Computed values

We ran revPBE on Heusler VNi2Sn in Fm-3m and found that its theoretical E_gap is 0.0 eV.

We ran DFT (PBE) on L12 Pd3Au in Pm-3m (+2% isotropic strain within the (110) plane) and found that its theoretical E_gap is 0.0 eV.